Calculated properties

RuSi (space group Pm-3m), Nb migration by the vacancy mechanism, on Si's site, paired with a vacancy of Si / DFT-r2SCAN (remark: not checked against measurements; activation energies built on it missed their lab check) / migration barrier in all three dimensions 4.20 eV / energy of the highest solute–vacancy exchange transition state above the lowest-energy solute–vacancy pair 4.20 eV
free-standing ZrO2 slab (parent phase: polar orthorhombic Pca21, orientation: (001), cation layers: 6), polar c axis, 1×2 cell, 2 OH⁻ on the P+ face and 2 H⁺ on the P− face, 1 Mg_Zr + 1 V_O per 53 Å² cell, Mg in the outermost cation layer of the P+ face / one-shot HSE06 on r2SCAN+rVV10 orbitals and geometries (remark: not checked against measurements; the doped film is only metastable; includes a lasting rearrangement of the host) / Mg incorporation energy from rock salt MgO with monoclinic ZrO2 formed 0.221 eV per Mg
Ge-I, nitrogen substitutional neighboring a carbon substitutional, exp. lattice, q = 0, C3v / RPBE (remark: the cell may be too small) / average C–Ge bond length (3 bonds of the defect C, 64-site supercell, single k-point) 1.967 Å / average N–Ge bond length (3 bonds of the defect N, 64-site supercell, single k-point) 1.961 Å
OH-terminated α-cristobalite SiO2(101) bearing 4.9 single Si–OH groups per square nanometer, Hf atom (in C4H11HfO2; bonded to H and 2 O, and to 2 O of the surface) of the adsorbed product of the step O-Hf(OEt)3* → O-HfH(OEt)2* + MeCH=O (earlier: Hf(OEt)4 monomer binds at O-H and loses OEt as EtOH), θ = 0.61 nm⁻² / HSE06 ΔSCF on r2SCAN+rVV10 geometries (remark: its lab check passed, but had no case like this; its calibration, in a metal, may not carry over; the product may have lower forms; less sure for a transition metal in a compound) / Hf 4f7/2 BE (vs. E_vac of the adsorbate-free surface, one-point calibration to experiment) 21.84 eV